Calculated properties

The (110) surface of ScNaCs2H6 (#225) (12.5 Å thin film) was studied in N12-SX, where its valence band maximum below the vacuum level equals 5.42 eV.

Within rev-vdW-DF2, the (110) surface of β-Sr2GeN2 (7.3 Å thin film) is found to have a valence band maximum below the vacuum level of 2.80 eV.

The (100) surface of Mg4MnSTe4 (I-4) (4.9 Å film) was studied in HISS, where its valence band maximum below the vacuum level equals 6.33 eV.

Within DFT-HSE06, the (11-20) surface of NiPtSr2O6 (#148) (5.6 Å thin film) is found to have a valence band maximum below the vacuum level of 6.01 eV.

A slab cut parallel to the (100) plane of silver aluminate (ca. 11 Å thick) was studied in DFT-r2SCAN, where its valence band maximum below the vacuum level equals 5.48 eV.

Within DFT-PBEsol, the (11-20) surface of MgRbSbBr6 (#149) (3.5 Å thin film) (remark: doubtful: the cell's symmetry or starting geometry may have kept it from a lower structure) is found to have a valence band maximum below the vacuum level of 6.38 eV.

Within DFT-r2SCAN, the (001) surface of pyrite-type FeTe2 (Pa-3) (6.2 Å film) is found to have a valence band maximum below the vacuum level of 4.88 eV.

A slab cut parallel to the (11-20) plane of AlZnPS (about 13 Å thick, orientation given in the ordered crystal's axes, with nitrogen in place of the outermost phosphorus) was studied in TASK, where its valence band maximum below the vacuum level equals 5.46 eV.

The (100) surface of In5Cl3I2 (#12) (19.0 Å thin film) was studied in DFT-HSE06, where its valence band maximum below the vacuum level equals 5.48 eV.

Within HSE12s, the (11-20) surface of PbRaTeO6 (#149) (5.5 Å thin film) is found to have a valence band maximum below the vacuum level of 8.30 eV.

Within HSE06@PBE, the (110) surface of cubic boron arsenide (#216) (6.8 Å thin film) is found to have a valence band maximum below the vacuum level of 5.65 eV.

Within r2SCAN+rVV10, the (100) surface of rubidium difluoroiodate (#29) (8.4 Å thin film) is found to have a valence band maximum below the vacuum level of 6.62 eV.

Within MS1, the (110) surface of Sn5SSe4 (#139) (11.8 Å thin film) is found to have a valence band maximum below the vacuum level of 4.14 eV.

A 2D sheet of Ti2Zr3S10 (#12) (1-layer slab) was studied in MS1, where its valence band maximum below the vacuum level equals 6.52 eV.

Within HSE12, a slab cut parallel to the (001) plane of PbLiCsSe2 (thickness t ≈ 10 Å (ordered-cell indices)) is found to have a valence band maximum below the vacuum level of 4.25 eV.

A 2D sheet of Pt3VS2Se6 (#6) (1-layer slab) was studied in rVV10, where its valence band maximum below the vacuum level equals 5.22 eV.